DFT results

When Mg2GeO4 (space group Imma) (+2% uniaxial strain along [001], other dimensions held) is calculated with GAM, the E_strain is 2.138 meV per atom and the uniaxial normal stress (compression negative) is 3.770 GPa.
When Ni2Sr2SiGe5 (space group Amm2, orthorhombic) is calculated with r2SCAN, the enthalpy of formation is -0.45 eV per atom.
When Sn2Cd4SeTe5 (space group P3m1, trigonal) is calculated with r2SCAN, the atomic volume is 28.5 A^3/atom.
We ran MACE-MPA-0 (machine-learned potential) on CoMn2Ge (space group F-43m, cubic) (shear strain of +4.5% between the [110] and [001] directions) (remark: without LO-TO splitting) and found that its maximum zone-center phonon frequency (no LO-TO splitting) is 260 cm-1.
When AlTaB (space group Cmcm, orthorhombic) is calculated with LDA, the atomic volume is 12.2 A^3/atom.
We ran SevenNet-0 (machine-learned potential) on ZrHfLa2N2O4 (space group C2, monoclinic) and found that its bulk modulus B is 158 GPa.
When Au2IrCoSr8 (space group I4/mmm, tetragonal) is calculated with PBEsol, the enthalpy of formation is -0.15 eV per atom.
We ran SevenNet-0+D3(BJ) (machine-learned potential) on B-type Y2O3 (under uniaxial strain of +2.25% in the [100] direction) and found that its wavenumber of the lowest-lying optical phonon at the Brillouin zone centre (negative if imaginary) is 87.35 cm-1.
We ran r2SCAN on Li2LaLuTe4 (space group P2/m) and found that its ρ is 5.796 g/cm3, its mean distance to the closest neighbouring atom is 3.062 Å, its a-axis lattice constant is 7.527 Å, its cell length b is 4.418 Å, its c lattice constant is 7.671 Å and its β (conventional cell) is 109.7 deg.
When GaAlAs2 (space group R3m) is calculated with r²SCAN+rVV10+SOC, the atomic volume is 22.6 A^3/atom.
When Cl3F (space group Cmc21, orthorhombic) is calculated with rVV10 (remark: without LO-TO splitting), the maximum zone-center phonon frequency (no LO-TO splitting) is 498 cm-1.
We ran PBEsol on GaZn2Hf3 (space group P4/mmm, tetragonal) and found that its atomic volume is 17.4 A^3/atom.